Simulation summary

Within r2SCAN meta-GGA, rhombohedral CrZnF$_{6}$ (space group R-3) ([0001] axis strained by +2.4%, remaining dimensions unchanged) is found to have a lowest zone-center optical phonon frequency (negative if imaginary) of 116.7 cm-1. Within AM05, monoclinic lead metaniobate (PbNb$_{2}$O$_{6}$) (space group C2/m) (ε$_{biax}$ = +3% in the (001) plane) is found to have a strain energy of 15.42 meV/atom and a mean biaxial stress (tension positive) of 5.433 GPa. Within r2SCAN meta-GGA, orthorhombic GaPt$_{2}$Ca$_{2}$ (space group Immm) (remark: without LO-TO splitting) is found to have a top zone-centre optical mode of 224 cm-1. Within MACE-MPA-0 (machine-learned potential), tetragonal Hf$_{2}$Nb$_{2}$GeSi (space group P4mm) is found to have an enthalpy of formation of -0.37 eV atom⁻¹. Within DFT-LDA, orthorhombic Co$_{5}$Nb (space group Cmmm) is found to have a DOS near E$_{F}$ (about ±0.4 eV) of 1.239 states/eV per atom, a spin polarization near E$_{F}$ of -29.35 % and a maximum site-projected spin moment of 1.215 Bohr magnetons. Within HSE06 hybrid DFT, CaMg3H4N4 (space group P2) is found to have a theoretical bandgap of 3.50 eV. Within optB88-vdW, monoclinic MnHgSSe (space group Cm) (remark: not the ground state) is found to have a net magnetization of 1.25 μB/atom. orthorhombic SnZnCs$_{2}$ (space group Cmcm) was studied in SevenNet-l3i5 (machine-learned potential) (remark: doubtful: it relaxed to a cell whose proportions differ from the given one's by over 8%), where its B$_{0}$ equals 11 GPa.